We ran harmonic transition-state theory on optB88-vdW//rev-vdW-DF2 on the decomposition of surface-bound AlH3 to surface-bound AlH2 and hydrogen adatom on Mo(110) (remark: the same calculation in rev-vdW-DF2 missed its lab check on barriers) and found that its log10 of the forward rate constant in s⁻¹ at 200 °C is 9.2, its log10 of the forward rate constant in s⁻¹ at 300 °C is 9.8, its log10 of the forward rate constant in s⁻¹ at 400 °C is 10.2, its log10(k_rev/s⁻¹) at 300 °C, per site at unit coverages is 7.5 and its log₁₀ of the surface reaction probability per collision from the gas phase at 300 °C is 0.0.

When the reaction CH2* + O* → CH* + OH* on the Ru(10-15) surface is calculated with harmonic transition-state theory on RPBE//rev-vdW-DF2, the log10 of the forward rate constant in site⁻¹ s⁻¹ at 200 °C and unit coverages is -1.2, the log10 of the forward rate constant in site⁻¹ s⁻¹ at 300 °C and unit coverages is 1.4, the log10 of the forward rate constant in site⁻¹ s⁻¹ at 400 °C and unit coverages is 3.1 and the log10(k_rev/s⁻¹) at 300 °C, per site at unit coverages is -0.1.